r²SCAN+rVV10 predicts that Rb2 S4 Sm1 Tm1 [No. 10] has a CBM effective mass of 0.56 m₀. r2SCAN gives Mg2 Mn1 N4 Sr1 [No. 31] an unsigned quadrupole coupling constant (QCC) of Mg of 5.71 MHz, a max. NQR freq. (Mg) of 1.65 MHz, a Mn-site Vzz of 6.01 ×10²¹ V/m², a Mn quadrupolar asymmetry parameter ηQ of 0.00, an unsigned quadrupole coupling constant (QCC) of Mn of 47.9 MHz and a max. NQR freq. (Mn) of 14.4 MHz. r2SCAN gives Al1 B2 Co1 Fe1 [No. 38] an average Fe Bader charge of -0.16 e, an average Co Bader charge of -0.35 e, an average Al Bader charge of 1.92 e and an average B Bader charge of -0.71 e. r2SCAN predicts that Mg2 Ni3 Sc3 [No. 193] has a second-order elastic constant C11 of 130 GPa, a second-order elastic constant C12 of 70.4 GPa, a second-order elastic constant C13 of 58.0 GPa, a second-order elastic constant C33 of 125 GPa and a second-order elastic constant C44 of 24.8 GPa.